DFT results

When K2FeF5 (C2/m) is calculated with DFT-HSE06, the sizes of the largest moments within atomic spheres (Fe) is 4.07 μB and the sizes of the largest moments within atomic spheres (F) is 0.12 μB. As measured, K2FeF5 (Pna21) has an ordered moment of 3 μB (for Fe, neutron diffraction).
When CsBaPdO3 (C2/m) is calculated with DFT-HSE06, the sizes of the largest moments within atomic spheres (Pd) is 0.36 μB and the sizes of the largest moments within atomic spheres (O) is 0.31 μB.
When Fr2RbPdF6 (I4/mmm) is calculated with DFT-HSE06, the sizes of the largest moments within atomic spheres (Pd) is 0.62 μB and the sizes of the largest moments within atomic spheres (F) is 0.12 μB.
When Cs6NbF12 (R-3) is calculated with DFT-HSE06, the sizes of the largest moments within atomic spheres (F) is 0.15 μB.
We ran DFT-HSE06 on IrBr2Cl2 (P2/m) and found that its sizes of the largest moments within atomic spheres (Ir) is 0.43 μB and its sizes of the largest moments within atomic spheres (Br) is 0.16 μB.
When Ag2MgMnCl6 (R3) is calculated with DFT-HSE06, the sizes of the largest moments within atomic spheres (Mn) is 4.51 μB.
When CrGeIrO6 (P4_2nm) is calculated with DFT-HSE06, the sizes of the largest moments within atomic spheres (Cr) is 2.35 μB, the sizes of the largest moments within atomic spheres (Ir) is 0.80 μB and the sizes of the largest moments within atomic spheres (O) is 0.13 μB.
We ran DFT-HSE06 on Mn3SiS2F6 (C2) and found that its sizes of the largest moments within atomic spheres (Mn) is 4.33 μB.